Calculations on an O atom (bonded to 1 In, 2 Ga and 1 Zn; 2.69 Å from the defect) at an O vacancy holding two H (charge 0; as two H on metals; the missing O was bonded to 2 In and 1 Ga; nearest metals In at 2.0 Å, Ga at 2.0 Å, In at 2.9 Å, Ga at 3.6 Å and Ga at 3.9 Å) in amorphous InGaZnO4 with r²SCAN (remark: not checked against measurements; a learned potential made the glass; includes a lasting rearrangement of the glass; with the core hole its sign may differ) yield an O 1s binding energy shift in the initial-state approximation, relative to the O mean in the pristine film of 0.51 eV and a change in the atom's initial-state O 1s binding energy on introducing the defect of -0.04 eV.